Computed values

A C atom (bonded to 2 O and C) of intact adsorbed acetic acid on (2×2) phase of fcc-site O on Ir(111) at 1/4 ML coverage (adsorption density 0.98 nm⁻²) was studied in PBEsol ΔSCF on r2SCAN+rVV10 geometries (remark: at best metastable, as a reacted form is lower), where its core-level C 1s binding energy (from the Fermi level, calibrated to one measured line) equals 287.64 eV.